First-principles data

At the r²SCAN-L level, ScTiN (P-6m2) (on the lattice of ScZrN) (remark: doubtful: the average over energy may be far from the value at the Fermi level itself, and can even change the other way) shows a D(E) averaged from about 0.2 eV below to about 0.2 eV above EF of 0.638 states/eV per atom. At the OFR2 level, AuSb (P6_3/mmc) shows a D(E) averaged from about 0.2 eV below to about 0.2 eV above EF of 0.387 states/eV per atom and a Fermi velocity averaged over the Fermi surface of 8.531 10⁵ m/s. At the WC level, Sn3Pb3Si2 (P3m1) shows a D(E) averaged from about 0.2 eV below to about 0.2 eV above EF of 0.230 states/eV per atom. According to r²SCAN+SOC, Ge4C (R3m) (+1% biaxial strain in the (0001) plane) has a D(E) averaged from about 0.2 eV below to about 0.2 eV above EF of 0.087 states/eV per atom, a strain energy Es of 2.261 meV atom⁻¹ and an average in-plane stress (tensile positive) of 1.939 GPa. According to DFT-HSE06, Sc2Si (P-62m) (on the lattice of Ti2Si) has a D(E) averaged from about 0.2 eV below to about 0.2 eV above EF of 0.786 states/eV per atom. According to DFT-PBEsol, Pb2Ge3C (Cm) has a D(E) averaged from about 0.2 eV below to about 0.2 eV above EF of 0.150 states/eV per atom. According to r²SCAN+SOC, Ir3Pb2Al (P4/mmm) has a D(E) averaged from about 0.2 eV below to about 0.2 eV above EF of 0.388 states/eV per atom. At the DFT (LDA) level, TaNb3CN3 (P4mm) shows a D(E) averaged from about 0.2 eV below to about 0.2 eV above EF of 0.408 states/eV per atom. According to DFT-PBEsol, L10 NiFe (P4/mmm) (+3% uniaxial strain along [100]) has a D(E) averaged from about 0.2 eV below to about 0.2 eV above EF of 0.653 states/eV per atom, a Fermi velocity averaged over the Fermi surface of 4.370 10⁵ m/s, a spin polarization P close to the Fermi level of -43.07 %, a maximum spin magnetic moment on a single atom of 2.635 μB and a longitudinal stress in uniaxial tension (+) or compression (−) of 8.528 GPa. When unstrained Fe0.5Ni0.5 (alloy, Fm-3m) is measured, the ordered moment is 2.6 μB (for Fe, neutron diffraction and magnetometry). According to DFT-HSE06, CaAuGaAl2 (I4mm) has a D(E) averaged from about 0.2 eV below to about 0.2 eV above EF of 0.306 states/eV per atom. According to LDA (VWN), Y3AsTe2 (P-3m1) has a D(E) averaged from about 0.2 eV below to about 0.2 eV above EF of 0.486 states/eV per atom. According to DFT-r2SCAN, Pb2GeSi7 (Imm2) has a D(E) averaged from about 0.2 eV below to about 0.2 eV above EF of 0.044 states/eV per atom.